Simulation summary

YGaHf2Se6 (space group P-31m) by r2SCAN+rVV10 => formation energy -1.4 eV atom⁻¹
Ni6InSbH2 (space group Fm-3m), nonmagnetic calculation by r2SCAN => formation energy -0.1 eV atom⁻¹
TlScO2 (space group R-3m) by r2SCAN+rVV10 => formation energy -2.6 eV atom⁻¹
NdCu2In (space group Fm-3m) by r2SCAN => formation energy -0.3 eV atom⁻¹
Ba2Ir2BBr2 (space group I4/mmm) by r2SCAN+rVV10 => formation energy -1.2 eV atom⁻¹
Ac2ZnTiO6 (space group Fm-3m) by r2SCAN => formation energy -3.3 eV atom⁻¹
CsY2CuO4 (space group P-6m2) by r2SCAN+rVV10 => formation energy -2.8 eV atom⁻¹
TaSiSb (space group P4/nmm) by r2SCAN => formation energy -0.3 eV atom⁻¹
CaSnI4 (space group C2/m) by HSE06+D3 => formation energy -1.2 eV atom⁻¹
LiCrGe2O6 (space group Cm) by r2SCAN+U => formation energy -2.1 eV atom⁻¹
ZrNbSe4 (space group P2/m) by optB86b-vdW => formation energy -1.1 eV atom⁻¹
NaBaAl4O6N (space group Pna21) by PBEsol => formation energy -2.7 eV atom⁻¹
SrCuSb (space group P63/mmc) by r2SCAN => formation energy -0.8 eV atom⁻¹
yttrium oxytelluride (space group I4/mmm) by r2SCAN+rVV10 => formation energy -3.3 eV atom⁻¹
beta-silver aluminate by r2SCAN+rVV10 => formation energy -2.1 eV atom⁻¹
ordered Cs0.5Na0.5Pd2As2 (space group P4/mmm) by r2SCAN => formation energy -0.5 eV atom⁻¹